crystal & functional & remark & result \\
\hline
I41md NbP(001) on F-43m CdTe(100) & r2SCAN+rVV10 & - & shortest distance across 2.87 Å; interface dipole 0.253 eV \\
P-4m2 HgCdTe2(001) [zincblende (100)] on Pnma YF3(010) & r2SCAN+rVV10 & - & work of separation 0.222 J/m²; shortest distance across 2.79 Å; interface dipole 0.00112 eV \\
Ba$_{2}$SnO$_{4}$(001) deposited on orthorhombic BaTiO$_{3}$(100), fit 3 & r2SCAN+rVV10 & - & work of separation 1.18 J/m²; shortest distance across 1.83 Å; interface dipole -2.70 eV \\
monoclinic ZrO$_{2}$(11$\bar{1}$) deposited on monoclinic HfO$_{2}$(11$\bar{1}$) & r2SCAN+rVV10 & - & work of separation 2.83 J/m²; shortest distance across 2.05 Å; interface dipole -0.248 eV \\
Re(10$\bar{1}$1) deposited on ZrSiO$_{4}$(110) & r2SCAN+rVV10 & - & shortest distance across 2.03 Å; interface dipole 0.556 eV \\
In0.25Ga0.75As/Al0.1875Ga0.8125As0.125P0.875 on GaAs(001) & HSE06+SOC & - & electron barrier from the first layer into the second 0.285 eV; hole barrier from the first layer into the second 0.458 eV; calculated first layer's gap 0.950 eV; calculated second layer's gap 1.69 eV \\
YRh$_{2}$(111) deposited on W$_{2}$C(010) & r2SCAN+rVV10 & - & work of separation 4.49 J/m²; shortest distance across 2.06 Å; contact potential -1.05 eV \\
SnSb$_{2}$Te$_{4}$(0001) covered by BaF$_{2}$(111) & r2SCAN+rVV10 with HSE06 band edges & - & valence offset (film less substrate) -4.22 eV; conduction offset (film less substrate) 4.39 eV \\
P63/mmc Ti2AlN(0001) on F-43m InAs(111)A & r2SCAN+rVV10 with HSE06 band edges & this method failed a lab check: a barrier's change between two metals on one substrate & electron barrier -0.0177 eV; hole barrier 0.308 eV \\
TiN(100) deposited on ZrGeO$_{4}$(001) & r2SCAN+rVV10 & this method failed a lab check: work of separation & work of separation 1.29 J/m² \\
Pm-3m ScAl3(110) on Cmcm Al2TiO5(010) & r2SCAN+rVV10 with HSE06 band edges & this method failed a lab check: a barrier's change between two metals on one substrate & electron barrier 0.377 eV; hole barrier 4.34 eV \\
RbLaSe$_{2}$(0001) deposited on c-BN(111)B, fit 2 & r2SCAN+rVV10 & - & shortest distance across 3.01 Å; interface dipole -4.20 eV \\
Cr$_{3}$C$_{2}$(001) deposited on SiO$_{2}$(001) (P4$_{3}$2$_{1}$2) & r2SCAN+rVV10 & - & shortest distance across 1.95 Å \\
monolayer WSSe (Se side down) on WSi2(110) & r2SCAN+rVV10 with HSE06 band edges & this method failed a lab check: a barrier's change between two contacts, against spectra & electron barrier 0.759 eV; hole barrier 1.17 eV \\
CaS(100) deposited on Si(100) & r2SCAN+rVV10 & - & shortest distance across 2.34 Å; interface dipole -2.22 eV \\
Ga$_{0.625}$Al$_{0.375}$Sb/InSb$_{0.0625}$As$_{0.9375}$ heterojunction, strained to InAs (001) & HSE06+SOC & - & electron barrier from the first layer into the second -1.22 eV; hole barrier from the first layer into the second 0.369 eV; calculated first layer's gap 1.06 eV; calculated second layer's gap 0.212 eV \\
Al$_{0.7}$Dy$_{0.3}$O$_{1.5}$ on a GaN substrate & dielectric-dependent PBE0 & a learned potential made the glass; 4f levels left out & calculated insulator gap 6.57 eV \\
ZnTe$_{0.6875}$S$_{0.3125}$/Hg$_{0.125}$Zn$_{0.6875}$Cd$_{0.0625}$Mg$_{0.125}$S$_{0.9375}$Se$_{0.0625}$ heterojunction, strained to GaAs (001) & HSE06+SOC & - & electron barrier from the first layer into the second -0.523 eV; hole barrier from the first layer into the second 1.38 eV; calculated first layer's gap 1.68 eV; calculated second layer's gap 2.54 eV \\
Ra(100) deposited on CdO(100) & r2SCAN+rVV10 & - & shortest distance across 2.72 Å; interface dipole -1.14 eV \\
BaO(100) deposited on Ba$_{3}$As$_{2}$O$_{8}$(01$\bar{1}$2) & r2SCAN+rVV10 & - & work of separation 0.586 J/m²; shortest distance across 2.50 Å; interface dipole -0.330 eV \\
Li(110) deposited on CuAl(001), fit 4 & r2SCAN+rVV10 & - & work of separation 2.06 J/m²; shortest distance across 2.38 Å; contact potential -1.25 eV \\
TiCoSb(110) covered by CrSBr(001) & r2SCAN+rVV10 with HSE06 band edges & - & valence offset (film less substrate) -0.908 eV; conduction offset (film less substrate) -0.575 eV \\
Sb(0001)–1L-PtS$_{2}$ interface & r2SCAN+rVV10 & - & unrelaxed work of separation 0.263 J/m²; spacing 3.28 Å; work function of the contact 4.13 eV; change of vacuum level on adding the sheet 0.608 eV \\
2D heterostructure LaOCl/WS$_{2}$ & r2SCAN+rVV10 with HSE06 band edges & - & electron barrier from the lower sheet into the upper 1.65 eV \\